Simulation summary

ScHfN2 [R-3m], wavelength: 633, thickness: 10 / r²SCAN, from the optical spectrum / plasma frequency ωp of the free electrons: 6.77 eV
Sc11ZrO16 [#139] / r²SCAN, from the optical spectrum / plasma frequency ωp of the free electrons: 3.25 eV
NbTeS4 [#14] / r²SCAN, from the optical spectrum / plasma frequency ωp of the free electrons: 3.69 eV
A15 Mo3Pt [#223] / r²SCAN, from the optical spectrum / plasma frequency ωp of the free electrons: 4.78 eV
Ti4O3NF4 [#123] / r²SCAN, from the optical spectrum / plasma frequency ωp of the free electrons: 2.79 eV
Y2ZrN3 [#164] / r²SCAN, from the optical spectrum / plasma frequency ωp of the free electrons: 4.71 eV
La2C2N [#141] / r²SCAN, from the optical spectrum / plasma frequency ωp of the free electrons: 3.68 eV
RbKAu4 [#216] / r²SCAN, from the optical spectrum / plasma frequency ωp of the free electrons: 4.83 eV
Pd3Pb2S2 [R-3m] / r²SCAN, from the optical spectrum / plasma frequency ωp of the free electrons: 1.77 eV
Ca2Th4P5 [#164], wavelength: 555, thickness: 200 / PBEsol, from the optical spectrum / plasma frequency ωp of the free electrons: 3.05 eV
LiTiO2 [I41/amd] / r²SCAN, from the optical spectrum / plasma frequency ωp of the free electrons: 2.71 eV
LiMg4Pd4GeSb3 [#160] / r²SCAN+rVV10, from the optical spectrum / plasma frequency ωp of the free electrons: 5.41 eV
YAlO [#129] / r²SCAN, from the optical spectrum / plasma frequency ωp of the free electrons: 6.53 eV
Ba3GaBi3PF2 [#28] / r²SCAN, from the optical spectrum / plasma frequency ωp of the free electrons: 3.66 eV
Ti3Ta2N4 [#164] / r²SCAN, from the optical spectrum / plasma frequency ωp of the free electrons: 5.45 eV
ZnB4N4 [#164] / r²SCAN+rVV10, from the optical spectrum / plasma frequency ωp of the free electrons: 3.05 eV
SrNiH3 [#194] / r²SCAN, from the optical spectrum / plasma frequency ωp of the free electrons: 1.86 eV
PtAuAl4 [#123] / r²SCAN, from the optical spectrum / plasma frequency ωp of the free electrons: 7.75 eV
Sn2S3 [R-3m] / r²SCAN, from the optical spectrum / plasma frequency ωp of the free electrons: 2.81 eV
Ni2Ir2Pt [#139], wavelength: 633, thickness: 10 / PBEsol, from the optical spectrum / plasma frequency ωp of the free electrons: 5.90 eV
CaYC4 [I41/amd] / r²SCAN, from the optical spectrum / plasma frequency ωp of the free electrons: 3.99 eV
ZrTe2S [P21/m] / r²SCAN+D4, from the optical spectrum / plasma frequency ωp of the free electrons: 1.90 eV
La4GeSe3 [#221] / r²SCAN+rVV10, from the optical spectrum / plasma frequency ωp of the free electrons: 3.56 eV
BaRe2O6 [Pbam] / r²SCAN, from the optical spectrum / plasma frequency ωp of the free electrons: 3.30 eV